Relaxed structures from a DFT study of a free-standing 1.36 nm diameter [100] nanowire of TiSi2 (Cmcm); 36 atoms per repeat

They can include metastable forms, forms that only their symmetry keeps from distorting, and reference structures, such as a clean host or a free molecule. Many lattices were held, and may come from another functional.

A wire (24 Si and 12 Ti atoms), relaxed in PBEsol:
36
Lattice="3.5282 0 0 0 24.1 0 0 -12.05 20.8712" pbc="T F F"
Si 1.764 6.025 4.819
Si 0 4.23 5.131
Si 0 7.82 5.131
Si 1.764 2.619 5.234
Si 1.764 9.431 5.234
Ti 0 6.025 7.077
Ti 0 2.387 7.183
Ti 0 9.663 7.183
Si 1.764 4.204 7.442
Si 1.764 7.846 7.442
Si 1.764 0.57 7.926
Si 1.764 11.48 7.926
Si 1.764 6.025 9.094
Si 1.764 2.525 9.226
Si 1.764 9.525 9.226
Ti 0 4.283 9.724
Ti 0 7.767 9.724
Ti 0 0.776 9.773
Ti 0 11.274 9.773
Si 0 2.43 11.749
Si 1.764 4.253 11.709
Si 0 6.025 11.668
Si 1.764 7.797 11.709
Si 0 9.62 11.749
Si 1.764 0.746 11.764
Si 1.764 11.305 11.764
Ti 1.764 2.546 13.688
Ti 1.764 6.025 13.676
Ti 1.764 9.504 13.688
Si 0 4.292 14.272
Si 0 7.758 14.272
Si 0 2.394 15.642
Si 0 9.656 15.642
Si 0 6.025 16.022
Ti 1.764 4.201 16.198
Ti 1.764 7.849 16.198

A wire (24 Si and 12 Ti atoms), relaxed in r2SCAN:
36
Lattice="3.5282 0 0 0 24.1 0 0 -12.05 20.8712" pbc="T F F"
Si 1.764 6.025 4.773
Si 1.764 2.623 5.133
Si 0 4.213 5.086
Si 0 7.837 5.086
Si 1.764 9.427 5.133
Ti 0 6.025 7.026
Ti 0 2.35 7.127
Ti 0 9.7 7.127
Si 1.764 4.188 7.388
Si 1.764 7.862 7.388
Si 1.764 0.539 7.933
Si 1.764 11.512 7.933
Si 1.764 6.025 9.028
Si 1.764 2.524 9.165
Si 1.764 9.526 9.165
Ti 0 4.277 9.722
Ti 0 7.773 9.721
Ti 0 0.768 9.784
Ti 0 11.282 9.784
Si 1.764 4.253 11.723
Si 0 6.025 11.677
Si 1.764 7.797 11.723
Si 1.764 0.743 11.796
Si 0 2.425 11.766
Si 0 9.625 11.765
Si 1.764 11.307 11.796
Ti 1.764 2.536 13.717
Ti 1.764 6.025 13.706
Ti 1.764 9.513 13.717
Si 0 4.295 14.364
Si 0 7.755 14.364
Si 0 2.382 15.695
Si 0 9.668 15.695
Si 0 6.025 16.112
Ti 1.764 4.19 16.283
Ti 1.764 7.861 16.283

A wire (24 Si and 12 Ti atoms, net moment 0.9 μB), relaxed in r2SCAN:
36
Lattice="3.5282 0 0 0 24.1 0 0 -12.05 20.8712" pbc="T F F"
Si 1.764 6.025 4.773
Si 1.764 2.623 5.133
Si 0 4.214 5.086
Si 0 7.836 5.086
Si 1.764 9.427 5.133
Ti 0 6.025 7.025
Ti 0 2.351 7.127
Ti 0 9.699 7.127
Si 1.764 4.187 7.388
Si 1.764 7.863 7.388
Si 1.764 0.539 7.933
Si 1.764 11.511 7.933
Si 1.764 6.025 9.028
Si 1.764 2.524 9.166
Si 1.764 9.526 9.166
Ti 0 4.278 9.721
Ti 0 7.772 9.721
Ti 0 0.767 9.785
Ti 0 11.283 9.785
Si 1.764 4.253 11.723
Si 0 6.025 11.678
Si 1.764 7.797 11.723
Si 1.764 0.742 11.794
Si 0 2.424 11.767
Si 0 9.626 11.767
Si 1.764 11.308 11.794
Ti 1.764 2.538 13.722
Ti 1.764 6.025 13.708
Ti 1.764 9.511 13.721
Si 0 4.295 14.361
Si 0 7.755 14.361
Si 0 2.379 15.696
Si 0 9.671 15.696
Si 0 6.025 16.118
Ti 1.764 4.195 16.274
Ti 1.764 7.855 16.274
